Calculated properties

Calculations on Cd2 Mg1 O3 (space group P3m1, trigonal) with DFT-PBE yield an a-axis lattice constant of 3.481 Å, a cell length c of 8.732 Å, a mass density of 5.385 g/cm³, a mean nearest-neighbour distance of 2.102 Å and a shortest nearest-neighbor distance of 1.967 Å. Calculations on Na2TaNbO6 (space group R3) with DFT-PBE yield a calculated energy gap of 2.80 eV. Calculations on L12 Pd3Pt (space group Pm-3m) with DFT-PBEsol yield an atomic volume of 14.6 Å³/atom. Calculations on a neutral magnesium-site vacancy (V_Mg) (site 3 of 4) in ordered Mg0.875Zn0.125O (space group Cmmm, orthorhombic) (64-atom cell) with DFT-r2SCAN yield a total magnetic moment per cell of 2 μB and a largest on-site spin moment of 0.220 μB. With DFT-r2SCAN, we obtain for Mg2 O3 Zn1 (space group P21/m, monoclinic) an arithmetic mean of the Voigt and Reuss shear moduli of 108.0 GPa, an isotropic Young's modulus in the Voigt–Reuss–Hill (VRH) scheme of 268.6 GPa, a VRH Poisson's ratio of 0.244, a vL (polycrystal) of 8.187 km s⁻¹, a transverse wave speed cT in a polycrystalline solid of 4.767 km s⁻¹ and a Debye temperature from elastic constants of 745.1 K. Calculations on Al1 B2 P3 (space group I-4m2, tetragonal) with DFT-PBE yield a mh* (harmonic average over directions) of 0.316 m₀. Calculations on a lead-on-thallium substitution (Pb_Tl) in Li1 Pd2 Tl1 (space group I4/mmm, tetragonal) (1 in 8) with LAK yield an electronic DOS in a window of about ±0.4 eV centered on the Fermi energy of 0.270 states/eV per atom. Calculations on ordered Rb0.5Na0.5Ta2O6 (space group F-43m, cubic) with DFT-PBEsol yield a calculated energy gap of 0.00 eV. With SevenNet-0 (machine-learned potential), we obtain for Al2 Co1 Pt1 (space group P4/mmm, tetragonal) an atomic volume of 13.1 Å³/atom. Calculations on wurtzite SnC(11-20) surface (3.5 Å film, hydrogen-capped) with PBE0@PBE yield a calculated Eg (direct) of 5.683 eV. Calculations on Ca1 F2 Hf1 O2 (space group R3m, rhombohedral) with DFT-PBEsol (remark: doubtful) yield an effective mass of electrons of 1.64 m₀. Calculations on the (010) surface of TiRuO4 (space group Cmmm) (6.7 Å film) with DFT-PBE yield an E_surf of 0.47 J/m^2. With DFT (LDA), we obtain for a scandium-on-strontium substitution (Sc_Sr) (site 2 of 2) in ordered Sr0.6Ca0.4O (space group C2/m, monoclinic) (1 in 9) a substitution energy of -0.29 eV. Measurements on O2 Si1 (amorphous) find an electron affinity of 0.9 eV (300 K, approximate). Calculations on O2 Si1(010) surface (space group Pna21, orthorhombic) (7.1 Å film) with DFT-PBE yield an EA of 4.45 eV. Calculations on Ca1 Cd1 F4 (space group Pmmn, orthorhombic) with PBE0@PBE yield a calculated Eg (direct) of 7.027 eV. With AM05, we obtain for Co2CSe (space group Pmn21) an electronic DOS in a window of about ±0.2 eV centered on the Fermi energy of 0.705 states/eV per atom. Calculations on a two-dimensional crystal of I2 Mn1 (space group P-3m1, trigonal) (3 layers) with DFT-r2SCAN (remark: not the ground state) yield an EA of 3.79 eV. Calculations on Cd3 Th1(0001) surface (space group P63/mmc, hexagonal) (9.8 Å film) with PET-MAD-S 1.6 (machine-learned potential) yield an E_surf of 1.06 J/m^2. With PBE+D3(BJ), we obtain for ordered TaS0.5Se1.5 (space group Pm, monoclinic) a calculated energy gap of 0.00 eV. In experiments on bulk MgO (magnesia, Fm-3m), the band gap is 7.8 eV. Calculations on h-MgO(10-10) surface (space group P63/mmc, hexagonal) (12.2 Å film) with DFT-HSE06 yield a calculated energy gap of 4.49 eV. Calculations on Mg2GaAl3O8 (space group P1) with HSE06@PBE yield a calculated width of the largest electronic gap close to EF of 5.230 eV and a calculated occupied-unoccupied gap of 5.230 eV. With rev-vdW-DF2, we obtain for a two-dimensional crystal of orthorhombic GeSe (1 layer) a mean nearest-neighbour distance of 2.539 Å, a thickness d from the bottommost to the topmost atom of 2.604 Å, an a-axis lattice constant of 3.958 Å and a b of 4.230 Å. With DFT-PBEsol, we obtain for Sr2HfTiO6 (space group I4/m) an atomic volume of 12.6 Å³/atom. With WC, we obtain for a tantalum-on-niobium substitution (Ta_Nb) in N1 Nb1 (space group Amm2, orthorhombic) (under -1.2% of biaxial strain in the (10-10) plane, 6.25% Ta) an electronic DOS in a window of about ±0.4 eV centered on the Fermi energy of 0.131 states/eV per atom.